Calculated properties

Compound	Symmetry	Case	Method	Remark	Result
amorphous In-Ga-Zn-O (In:Ga:Zn = 2:1:2)	-	Zn atom (bonded to 4 O; 3.12 Å from the defect) at interstitial H (charge -1; as H on metal; nearest metals In at 1.8 Å, Zn at 1.8 Å, In at 3.0 Å, Zn at 3.1 Å and Zn at 3.2 Å)	r²SCAN	not checked against measurements; a learned potential made the glass; usually not the lowest form at this charge; without the cell's charged background, about 0.2 eV higher per unit of positive charge; with the core hole its sign may differ	initial-state Zn 1s binding-energy shift (relative to its element's mean in the defect-free film) -0.33 eV; initial-state Zn 1s binding-energy shift (relative to the same atom without the defect) -0.06 eV
coherently strained Ru film on fcc-Co(111)	-	-	GGA-PBEsol	the same calculation in r2SCAN+rVV10 missed its lab check on wetting	energy per atom to add monolayer 1 from the unstrained bulk metal (negative if it wets) 0.65 eV; energy per atom to add monolayer 2 from the unstrained bulk metal 0.69 eV; energy per atom to add monolayer 3 from the unstrained bulk metal 0.73 eV; change in surface energy from the first monolayer, against the bulk metal 2.00 J/m²; binding energy per atom of the first monolayer against free atoms (positive if bound) 7.12 eV; energy per atom to bury the first monolayer under the substrate's top layer 0.17 eV
monoclinic hafnium oxide	P21/c, no. 14	C_i, in its lowest form at each charge	HSE	the supercell may bias an open shell's anisotropy; not checked against measurements	change in formation energy at a hydrostatic volume change of -1.5% (charge +1, Fermi level at the valence band top) 68 meV; change in formation energy at a hydrostatic volume change of +1.5% (charge +1, Fermi level at the valence band top) -73 meV; change in formation energy at -2% biaxial strain in the (001) plane (charge +1, Fermi level at the valence band top) 235 meV; change in formation energy at +2% biaxial strain in the (001) plane (charge +1, Fermi level at the valence band top) -229 meV; change in formation energy at -1% strain under uniaxial stress along [100] (charge +1, Fermi level at the valence band top) 8 meV; change in formation energy at +1% strain under uniaxial stress along [100] (charge +1, Fermi level at the valence band top) -9 meV
dual cation-doped m-HfO2 (P21/c) with Al on 3.12% and Sc on 3.12% of cation sites and charge-compensating vacancies on 1.56% of O sites	-	stress-free, one quasi-random Hf30AlScO63 cell	r²SCAN+rVV10	-	monoclinic angle 99.6 degrees; volume per cation site 34.04 Å³